Simulation summary

Q: What does r2SCAN give for KNaVF6 [P4/nmm] (remark: the magnetic order is undecided)?
A: The net magnetization is 0.11 μB/atom.

Q: What does PBE give for Cs4SrMnTe4 [I222]?
A: The net magnetization is 0.00 μB/atom.

Q: What does r2SCAN+rVV10 give for KSn3As3 [Pnma]?
A: The net magnetization is 0.00 μB/atom.

Q: What does r2SCAN+rVV10 give for Li2Mn(OH)6 [P-3]?
A: The net magnetization is 0.00 μB/atom.

Q: What does HSE06 give for AgBeAlTe3 [P21]?
A: The net magnetization is 0.00 μB/atom.

Q: What does r2SCAN+rVV10 give for Mg2SeBr2 [P-3m1]?
A: The net magnetization is 0.00 μB/atom.

Q: What does r2SCAN+D4 give for LiGaTe2 [P-42c]?
A: The net magnetization is 0.00 μB/atom.

Task: estimate the r2SCAN result for Cs2Pb2Si2O7 [P-3m1].
Answer: net magnetization 0.00 μB/atom

Task: estimate the r2SCAN result for K2LiIrF6 [Fm-3m].
Answer: net magnetization 0.00 μB/atom

Q: What does r2SCAN give for CuBF5 [P21]?
A: The net magnetization is 0.00 μB/atom.

Q: What does PBE0 give for MnCl [R-3m]?
A: The net magnetization is 0.00 μB/atom.

Task: estimate the r2SCAN+D3 result for BiHgS2Cl [Pnma].
Answer: net magnetization 0.00 μB/atom

Task: estimate the r2SCAN+rVV10 result for KBaNb2Se6 [P-6m2].
Answer: net magnetization 0.00 μB/atom

Q: What does r2SCAN give for ZrOsSb [F-43m]?
A: The net magnetization is 0.00 μB/atom.

Q: What does r2SCAN+U+rVV10 give for CoNbI6 [Pc] (remark: the magnetic order is undecided)?
A: The net magnetization is 0.25 μB/atom.

Task: estimate the r2SCAN+rVV10 result for LuAlSe3 [P21/m].
Answer: net magnetization 0.00 μB/atom